Simulation summary

Compound; Symmetry; Case; Theory; Calculated gap between the highest occupied and lowest unoccupied levels [eV]
ordered Sb2Se0.5Te2.5; P1, No. 1; neutral Te monovacancy (site 4 of 5), supercell of 30 atoms; r2SCAN+D4; 0.125